Simulation summary

According to PBE+D3(BJ), LiMo₃S₆ (No. 164) (same cell size and shape as LiMo₃Se₆) has an average nearest-neighbour interatomic distance of 2.449 Å and an average S-site bond length (first coordination sphere) of 2.460 Å.